Task: estimate the r2SCAN+rVV10 result for 2H-MoTe2 (P63/mmc) with N on 1.56% of the Te sites (4.1×10²⁰ cm⁻³) (bulk layered crystal, periodic array of neutral dopants, at the undoped r2SCAN+rVV10 lattice, site symmetry 3m) (remark: not checked against measurements).
Answer: avg. NN bond length at the N atom 1.992 angstrom, distance of N from the ideal lattice position 1.01 angstrom, mag. moment/dopant 0.87 μ_B and mean NN distance d_NN of the replaced atom (undoped host) 2.722 angstrom